Calculated properties

Dissolved Sn in TiN in Fm-3m (rich limits set by the pure elements or spontaneous vacancies, ignoring other compounds) was studied in RPBE on r²SCAN geometries (remark: the same calculation in r2SCAN missed its lab check), where its equilibrium activation energy Q for diffusion via N vacancies in the Ti-rich limit, measured from its lowest-energy site equals 5.26 eV and its activation energy for N-vacancy-mediated diffusion at equilibrium under N-rich conditions, referenced to the most stable site equals 10.55 eV.